[DFT (PBEsol)] Y3SiN2 (#194): mean atomic volume = 17 Å³ per atom